Compound  Space group  System  Method  Remark  Result
Mg4SnSiO8  P3m1  -1% uniaxial strain along [1-100]  DFT-PBEsol  -  direction-averaged hole mass m_h (harmonic mean) 3.458 m_e; strain energy E_s 0.401 meV/atom; uniaxial stress (+ tensile, − compressive) -1.068 GPa
Ba2LaTaO6  C2/m  +1% uniaxial strain along [100]  MN12-SX  -  computed minimum direct band gap 5.250 eV
MnFe8Pt2Pd  Amm2  +6.75% shear strain between [001] and [010]  DFT-HSE06  not the ground state  spin polarisation of the electronic states near the Fermi level -52.13 %; maximum atom-resolved spin moment 4.097 Bohr magnetons
V2Au3Zn  P4/mmm  -  DFT-r2SCAN  -  volume per atom 16.0 Å³ per atom
15R-ZnS  -  +4.5% biaxial strain in the (0001) plane  Stillinger-Weber (force field)  -  strain energy E_s 25.71 meV/atom; average of the two in-plane principal stresses (tension taken as positive) 5.176 GPa
ordered Cs1.5Rb0.5Se  Fmmm  -  DFT-PBEsol  -  effective mass of electrons 0.32 m_e
CsCl-type SrTe  Pm-3m  at 3 GPa  DFT-r2SCAN  -  volume per atom 31.8 Å³ per atom
HfPtS4  P-3m1  on the lattice of TiPtS4  rev-vdW-DF2  -  computed minimum direct band gap 1.086 eV
BaNiO3  P6_3mc  +2.25% biaxial strain in the (0001) plane, other dimensions held  DFT-PBEsol  -  average of the two in-plane principal stresses (tension taken as positive) 4.325 GPa
Fe8Al3  R-3m  no spin  DFT (LDA)  -  density of states N(E) averaged over approximately E_F ± 0.4 eV 2.093 states/eV per atom
ordered Sc0.5In0.5N  P3m1  -3.6% uniaxial strain along [0001], other dimensions held  r2SCAN+rVV10  -  effective mass of electrons 0.22 m_e
Mg2Hg2S3Se  R3m  -  PBEsol+D3  -  computed minimum direct band gap 0.603 eV